crystal, symmetry, method, result
Mn₂ZrWO₈, "Amm2, no. 38", GGA-PBE, largest single-site spin moment (m_max) 2.998 Bohr magnetons; DOS within ~0.4 eV of EF 0.193 states/eV per atom; spin polarisation of the electronic states near the Fermi level 99.81 %
Hg₃ZnSe₄, "P3m1, no. 156", Stillinger-Weber (force field), elastic stiffness c44 16.50 GPa; Poisson's ratio (Voigt–Reuss–Hill average) 0.337; aggregate compressional wave velocity VP 3.279 km s⁻¹; polycrystalline transverse sound velocity 1.625 km s⁻¹; θD from elastic constants 181.8 K